Calculated properties

Compound  System  Functional  Remark  ⁷¹Ga C_Q [MHz]
amorphous InGaZnO4 of low density (5.53 g/cm³)  Ga atom (bonded to 4 O at 1.82 to 1.86 Å), defect-free, quenched sample 6  r2SCAN with semicore states  such values missed their lab check; a learned potential made the glass  12.5